Calculated properties

Compound; Space group; Case; Functional; Remark; Result
a Si vacancy near the interface of SiO2 on Si0.75Ge0.25(110) strained to Si; -; 8.7 Å into the Si0.75Ge0.25 from interface 1, at a site bonded to 4 Si; HSE; one site in one model; "net spin magnetic moment in charge state -1 1 μ_B; R_min(Si-Si) across the vacancy (charge -1) 2.72 Å; largest Hirshfeld atomic magnetic moment, on Si, in charge state -1 0.24 μ_B"
a-SiC:H with 42 at.% H (modeled as Si40C44H60); -; reaction Si-C + HBr → Si-Br + H-C of one molecule with one Si-C bond, single 1.88 Å Si–C bond, a low-TS choice, attacked Si linked to 3 C and 1 Si, leaving C linked to 2 H and 2 Si at angles of 111°, 111° and 112° to the bond; transition-state theory on r2SCAN+rVV10; "not checked against measurements; the glass is a bond-switching model; no tunnelling or back reaction"; lg A at 900 °C (prefactor A in s⁻¹, incl. ZPVE contribution) 13.0
reaction Cu(Me-amd)* → Cu(CH3NC(CH3)NCH2)* + H* on Al/Cu-terminated η2-CuAl(001) (axes b < c < a); -; Me-amd: N,N'-dimethylacetamidinate; harmonic transition-state theory on RPBE//rev-vdW-DF2; the barrier may be too low, as DFT didn't follow the whole path; "log10 k_fwd (s⁻¹) at 200 °C -0.3; log10 k_fwd (s⁻¹) at 300 °C 2.0; log10 k_fwd (s⁻¹) at 400 °C 3.7; log10(k_rev/s⁻¹) at 300 °C, per site at unit coverages 2.6; log10 of the reaction probability per gas-surface collision at 300 °C 0.0"
amorphous SiO2 with 1.4 free OH per nm²; -; "etch step (*O)SiF3 + HF(g) + NH3(g) → *OH + NH3(g) + SiF4(g) (HF breaking the last Si-O back bond, with NH3 as the proton's relay; once the site has reacted with 2 HF), at the Si that starts bonded to F at 1.56, F at 1.57, F at 1.58 and O at 1.59 Å, whose 1.59 Å bond breaks, 1.45 nm² cell"; HSE06-D3(BJ)//r2SCAN+rVV10; "one patch of a glass that a learned potential made; one site of one small amorphous model; the saddle covers only a later part of the step; the surface is metastable, as it has a lower form"; calculated band gap of the thin slab at the transition state, including surface states 6.75 eV
amorphous Ga-Zn oxide (Ga:Zn = 1:5); -; "O atom (bonded to 4 Zn; 2.66 Å from the defect) at interstitial H (charge -1; as H on metal; nearest metals Zn at 1.6 Å, Zn at 1.7 Å, Zn at 2.4 Å, Zn at 2.4 Å and Zn at 3.0 Å)"; r²SCAN; "such values missed their lab check; a learned potential made the glass; usually not the lowest form at this charge"; "C_Q(¹⁷O) -3.13 MHz; quadrupolar asymmetry 0.12"
interstitial oxygen near the HfSiO4/Si(001) heterointerface; -; 7.1 Å into the amorphous HfSiO4 from interface 2, the lower (001) face of Si against HfSiO4, bonded to 1 Hf + 1 O at charge 0, bonded to 1 Hf + 1 Si at charge -2; HSE; one site in one model; "net spin magnetic moment in charge state -2 0.00 μ_B; d(O–Si), shortest bond of the O atom, q = -2 1.600 Å; Q(O) from IAO analysis, charge state -2 -0.90 e"
hexagonal tungsten carbide (WC); P-6m2, #187; interstitial gold; RPBE on r2SCAN geometries; "not checked against measurements; it pushes an atom of C off its site"; dissolution energy of Au, referenced to bulk Au 13.16 eV
amorphous In-Ga oxide (In:Ga = 3:1); -; "O atom (bonded to 2 In and 1 Ga; 2.59 Å from the defect) at an O vacancy holding one H (charge +1; as H on metal; the missing O was bonded to 3 In and 1 Ga; nearest metals In at 2.0 Å, In at 2.4 Å, Ga at 2.5 Å, In at 2.6 Å and In at 2.8 Å)"; LAK on r2SCAN geometries; "such values missed their lab check; a learned potential made the glass; includes a lasting rearrangement of the glass"; C_Q(¹⁷O) 4.83 MHz
corundum (alumina); -; carbon atom occupying an aluminum lattice site adjacent to a magnesium atom occupying an aluminum lattice site, charge +3, spin 3/2, about C1 symmetry, nucleus: Mg with 6 O at 1.94 to 2.11 Å, part of the defect, 3.57 Å from the atom with the most spin; HSE; "the ground state is unsure; the isotropic part lacks core polarization"; "smallest-magnitude principal value of the ²⁵Mg hyperfine tensor 0.06 MHz; ²⁵Mg principal hyperfine coupling constant of intermediate magnitude 0.07 MHz; ²⁵Mg principal hyperfine coupling constant of largest magnitude -0.08 MHz"
wurtzite aluminum nitride; P63mc, #186; gallium atom occupying an aluminum lattice site adjacent to a titanium atom occupying an aluminum lattice site, charge 0, spin 1/2, about C1 symmetry, nucleus: Al with 4 N at 1.88 to 1.90 Å, 3.0 Å from the atom with the most spin; r2SCAN on HSE06 geometries; -; Voronoi atomic spin population ρ 0.004 electrons
cubic aluminum (Al); Fm-3m, #225; Ar_i migration, at the energy minimum Ar displaces one Al atom and sits on its lattice site; r2SCAN+rVV10 on rescaled r2SCAN geometries; "not checked against measurements; the small cell strains the interstitial, raising its energy; the small cell strains the saddle, raising its energy; reaching this path from the most stable site may cost more"; "migration barrier for 3D diffusion without ZPE correction 0.69 eV; 3D diffusion barrier with r2SCAN zero-point correction 0.67 eV"
amorphous phase of In-Ga-Zn-O with 2:1:3 cation stoichiometry; -; "Zn atom (neighbours O at 1.93, 2.03, 2.09 and 2.09 Å; H at 1.74 Å; nearest metal Zn at 3.04 Å; 1.74 Å from the defect) at interstitial H (charge -1; as H on metal; nearest metals Zn at 1.7 Å, In at 1.8 Å, Zn at 2.7 Å, Zn at 2.8 Å and Zn at 3.0 Å)"; r²SCAN; "such values missed their lab check; a learned potential made the glass; usually not the lowest form at this charge; includes a lasting rearrangement of the glass"; "nuclear quadrupole coupling constant C_Q of ⁶⁷Zn -8.3 MHz; quadrupolar asymmetry 0.58"
hydroxylated (001) surface of anatase TiO2 with 4.7 terminal OH groups per nm²; -; "surface Ti atom (bonded to 5 O, and to O of the adsorbate; 1.6 Å below the adsorbate-free surface's top heavy atom) beside intact adsorbed H2O2, adsorption density 0.78 nm⁻²"; r2SCAN+rVV10; the real surface's full reconstruction is left out; "shortest Ti–O bond length 1.82 Å; maximum bond distance r_max(Ti–O) 1.96 Å; r(Ti_surf–O_ads) 2.26 Å"
gas-phase abstraction pathway from Ti(CH3)Cl3 + O to Ti(CH2)Cl3 + OH; -; -; PW6B95-D3(BJ)//ωB97X-D3(BJ); the same calculation in ωB97M-V missed its lab check on transition metals' reaction enthalpies; enthalpy of reaction at 298 K -14.1 kJ/mol
HfZrO4; Pc; Sc on Hf's site, net spin 1 μB at charge 0 and 0 μB at charge -1; r²SCAN; "the same atoms are lower as another defect; such values missed their lab check"; "1D effective phonon energy ħΩ, charge 0, 0/-1 CCD 26 meV; energy released on relaxing charge state -1 from the equilibrium geometry of charge state 0 to its own 0.94 eV; S (q = -1, from the q = 0 geometry) 22; 1D effective phonon energy ħΩ, charge -1, 0/-1 CCD 36 meV; emission linewidth at 0 K for electron capture by the 0 charge state 0.54 eV"
hydrolytic cleavage of the germanium–oxygen bond of the SiGe model compound GeH(SiH3)2-OH by H3O⁺ in aqueous acid; -; 3 additional explicit water molecules, 1 M etchant, associative mechanism; ωB97M-V/C-PCM//B3LYP-D4; "this method missed its lab check; in ωB97M-V/SMD it lies below a neighboring minimum, so is no barrier from that side"; G_rel of the Ge–O bond-forming, H-transfer transition state TS1 (25 °C, zero at separated reactants) 20.2 kJ/mol
formation of 2 SiH3* from Si2H6* on Mo(321) at a precoverage of 3.6 N(CH3)2 nm⁻²; -; surface cell area 1.11 nm²; RPBE//rev-vdW-DF2; "not checked against measurements; an adsorbed state may be short-lived; only a state on top of the layer, and a chemisorbed one may have been missed; it may split as it lands"; reaction energy E_rxn, non-interacting separate adsorbates -1.53 eV
gaseous SbF2Br; -; name: bromodifluoroantimony; G0W0@ωB97X-D3(BJ)//ωB97X-D3(BJ); not checked against measurements; "binding energy of occupied level 8 counted down from the HOMO, degenerate levels counted once 16.3 eV; binding energy of occupied level 9 counted down from the HOMO, degenerate levels counted once 19.5 eV; binding energy of occupied level 10 counted down from the HOMO, degenerate levels counted once 24.8 eV; binding energy of occupied level 11 counted down from the HOMO, degenerate levels counted once 36.2 eV"
cubic triniobium aluminide (Nb3Al); Pm-3n, #223; free-standing 0.64 nm thick (110) film, atomic layers: 7, termination: Nb on Al (both surfaces), as-cut outer layer spacing: 0.92 Å; r²SCAN; -; N(EF) 0.795 states/(eV atom)
otherwise H-terminated Si(111); -; band of the antisymmetric Si-H stretch of SiH2 bonded to Cl and Si (one mode per cell) at the reacting site after the step SiH2Cl2(g) → SiH2Cl* + Cl* (at two neighbouring top atoms (bare Si and bare Si)), cell area 1.2 nm²; r2SCAN+rVV10; "not checked against measurements; the product may have lower forms"; IIR per cell (E ⊥ surface) 1.7 km/mol
adsorbate-free rutile-type SnO2(110); -; ordered monolayer of the sulfonic acid C8H18O3S (R-SO3H → RSO3* + H*, R = octyl, H* on a surface anion); optB88-vdW on rev-vdW-DF2 geometries; "not checked against measurements; sensitive to the slab's thickness; a small difference, which magnifies errors; at one density or more, not every molecule is bonded to the surface"; ΔE_rxn per additional molecule for a coverage change from 3.11 to 4.66 nm⁻² (exothermic if negative) -2.0 eV
freestanding (001)-oriented HfO2 thin film 6 cation layers thick, cut from the ferroelectric orthorhombic Pca2_1 phase; -; bulk polarization along c, both surfaces with 2 H2O adsorbed apiece per 26 Å² cell, surface polarity assigned as cleaved; PBEsol on r2SCAN+rVV10 geometries; "not checked against measurements; the film left that phase as it relaxed, and what it became depends on the search; sensitive to the arrangement of H"; vacuum level on the side the polarization points toward minus that on the opposite side -0.45 eV
clean GaN(10-10); -; "reaction Si2H6(g) → SiH3* + SiH3* (dissociative adsorption; SiH3 goes to the Ga atom and SiH3 to the N atom) at two bonded surface atoms (bare Ga and bare N), 1.32 nm² cell"; ωB97M-V//r2SCAN+rVV10; not checked against measurements; E(product) − E(separated reactants) -3.00 eV
amorphous phase of In-Ga-Zn-O with 2:3:1 cation stoichiometry; -; "O atom (neighbours Ga at 1.94 Å (which has 5 O), Ga at 1.95 Å (5 O), Ga at 2.15 Å (5 O), In at 2.18 Å (5 O); 2.49 Å from the defect) at an O vacancy (charge 0; the missing O was bonded to 1 In and 2 Ga; nearest metals Ga at 1.5 Å, Ga at 1.5 Å, In at 2.3 Å, Ga at 2.7 Å and Ga at 3.5 Å)"; LAK with a full core hole on r2SCAN geometries; "such values missed their lab check; a learned potential made the glass"; "defect-induced shift of the same atom's O K-edge onset -0.38 eV; ΔE_centroid (O K-edge XAS, relative to the same atom without the defect) 0.29 eV"